Task: estimate the r2SCAN meta-GGA result for IrCoPtAl (P4mm).
Answer: DOS near EF (about ±0.2 eV) 0.502 states/eV per atom, ⟨vF⟩ 4.351 10⁵ m/s, spin polarization near the Fermi level -40.65 % and largest on-site spin moment 2.183 μ_B